First-principles data

compound & functional & remark & thermodynamic threshold (T = 0 K) [eV] \\
\hline
gas-phase dissociative electron attachment e⁻ + GaMe2(NHtBu) → GaMe2 + NHtBu⁻ & B2GP-PLYP-D3(BJ)//ωB97X-D3(BJ) & not checked against measurements & 3.03 \\
gas-phase dissociative electron attachment e⁻ + InMe2(vinyl) → InMe(vinyl) + CH3⁻ & PBE0-D3(BJ)//ωB97X-D3(BJ) & not checked against measurements & 2.70 \\
the gas-phase ion-pair formation e⁻ + Rh(EtCp)(C2H4)2 → Rh(EtCp)(C2H4)⁻ + C2H4⁺ + e⁻ & ωB97M-V//ωB97X-D3(BJ) & not checked against measurements & 10.80 \\
Cl⁺ fragment ion production via e⁻ + SiClBr$_2$ → SiBr$_2$ + Cl⁺ + 2e⁻ in the gas phase & ωB97M-V//ωB97X-D3(BJ) & not checked against measurements & 15.74 \\